DFT results

Calculations on LuIr2 (110) grown on La2Zr2O7 (110) with r2SCAN+rVV10 yield a smallest cross-interface atomic separation of 2.06 angstrom and an interfacial dipole energy of 1.31 eV.
With r2SCAN+rVV10, we obtain for Re (10-10) grown on BP (100) a smallest cross-interface atomic separation of 2.14 angstrom and an interfacial dipole energy of 0.185 eV.
With r2SCAN+rVV10, we obtain for TmIn3 (100) grown on CsF (100) a smallest cross-interface atomic separation of 2.11 angstrom and an interfacial dipole energy of 3.43 eV.
Calculations on ZrN (100) grown on RbCl (100), lattice match 2 with r2SCAN+rVV10 yield a smallest cross-interface atomic separation of 3.08 angstrom and an interfacial dipole energy of 0.895 eV.
With r2SCAN+rVV10, we obtain for MnIr (112) grown on SrTiO3 (110) a smallest cross-interface atomic separation of 1.83 angstrom and an interfacial dipole energy of 0.0661 eV.
Calculations on WC (10-11) grown on AgSbF6 (110) with r2SCAN+rVV10 yield a smallest cross-interface atomic separation of 1.96 angstrom and an interfacial dipole energy of -2.03 eV.
With r2SCAN+rVV10, we obtain for AlGaN2 (100) [wurtzite (11-20)] grown on trigonal SiO2 (10-10) a smallest cross-interface atomic separation of 1.73 angstrom.
With r2SCAN+rVV10, we obtain for NiS (02-21) grown on Ca3SnO (110) a smallest cross-interface atomic separation of 2.70 angstrom and an interfacial dipole energy of 3.02 eV.
Calculations on PrCd (100) grown on Ba3Nb2O8 (01-12) with r2SCAN+rVV10 yield a smallest cross-interface atomic separation of 2.25 angstrom and an interfacial dipole energy of 0.942 eV.
With r2SCAN+rVV10, we obtain for NbAs (101) grown on SrGa2Te4 (010) a smallest cross-interface atomic separation of 2.80 angstrom and an interfacial dipole energy of 1.34 eV.
With r2SCAN+rVV10, we obtain for Ag (100) grown on PbO (100) a smallest cross-interface atomic separation of 2.92 angstrom and an interfacial dipole energy of 0.924 eV.
Calculations on TiN (100) grown on Ba2HfS4 (001) with r2SCAN+rVV10 yield a smallest cross-interface atomic separation of 2.77 angstrom and an interfacial dipole energy of -0.198 eV.